Calculations on the platinum–tellurium complex (PtSi–TeSi) in Si (elemental silicon) (charge +1, spin 1/2, about Cs symmetry, nucleus: Pt with 3 Si at 2.32 to 2.33 Å and 1 Te at 2.59 Å, part of the defect and with the most spin) with r2SCAN on HSE06 geometries (remark: transition-metal guests' couplings missed their lab check; the orbital term is left out, and may be large; in a test radical the isotropic part was over 25% off the all-electron value) yield an anisotropic ¹⁹⁵Pt hyperfine coupling constant b (A∥ = a + 2b) of 273 MHz.